Simulation summary

When Zn substituting for Pt in Rh7Pt in Fm-3m (1 in 4) is calculated with DFT-HSE06, the ΔE_sub is -0.57 eV.
We ran DFT (LDA) on ordered Sr₀.₅Ca₀.₅HfSb₂ in P2/m, monoclinic (remark: doubtful: it includes the strain energy of another functional's geometry) and found that its E_mix (ref. CaHfSb₂ and SrHfSb₂, both R-3m) is 6.002 meV/atom.
When the MoReS₂Te₂(110) surface in Imm2, orthorhombic (15.0 Å thick film) is calculated with DFT-PBEsol, the density of states N(E) averaged over approximately E_F ± 0.2 eV is 0.339 states/eV per atom.
We ran DFT-r2SCAN on P substituting for Se in Hg4SeTe3 in P-4m2 (1 in 4) and found that its a-axis length is 4.571 Å, its cell length c is 12.90 Å, its avg. dopant–NN distance (4 neighbors) is 2.486 Å and its per-atom volume change ΔV/V_0 is -1.279 %.
We ran DFT-PBEsol on CaMn₂Sb₂ in P-3m1, trigonal (remark: not the ground state) and found that its mean atomic volume is 22.9 A^3/atom.
When P at the Se position (site 3 of 5) in ordered Cd₀.₆Hg₀.₄Se in Cm, monoclinic (1 of 15 replaced) is calculated with SCAN+rVV10 (remark: doubtful: it includes the strain energy of another functional's geometry), the ΔE_sub is 1.84 eV.
We ran PBEsol+D3(BJ) on Sn at the As position in gallium arsenide (GaAs) in P4₂/mnm, tetragonal (1 of 16 replaced) (remark: doubtful: it includes the strain energy of another functional's geometry) and found that its ΔE_sub is 1.39 eV.
When Cd substituting for Cu in Ag2CuTaTe4 in P-42m (1 in 4) is calculated with DFT-HSE06 (remark: doubtful: it includes the strain energy of another functional's geometry), the ΔE_sub is 1.39 eV.
When a neutral F interstitial defect in Mg₂VI₆ in P-31m, trigonal (simulation box of 27 atoms) is calculated with r2SCAN+D3(BJ), the largest atomic shift in the host crystal is 1.552 Å.
We ran MS1 on K₂Li₄LuScSb₄ in C2/m, monoclinic and found that its direction-averaged hole mass m_h (harmonic mean) is 0.389 mₑ.
We ran DFT-r2SCAN on Cd at the Ga position (site 5 of 6) in InGa₆As₆Sb in Cm, monoclinic (1 of 18 replaced) and found that its ΔE_sub is 0.88 eV.
We ran DFT (LDA) on a neutral Mo vacancy in Ta2MoN3 in P-6m2 (24-atom cell, from the pure elements) (remark: doubtful: it includes the strain energy of another functional's geometry) and found that its ΔE_f is 1.49 eV.